Computed values

## CdI2-type PdTe2(10-10) surface, 7.1 Å thin film
DFT (PBE) results
electron work function: 4.8 eV